Calculated properties

| compound | case | functional | remark | quadrupole coupling C_Q of ¹⁷O [MHz] |
|---|---|---|---|---|
| amorphous InGaZnO₄ (a-InGaZnO₄) | O atom (bonded to 4 In at 2.09 to 2.32 Å), defect-free, quenched sample 3 | r²SCAN with semicore states | such values missed their lab check; a learned potential made the glass | 3.73 |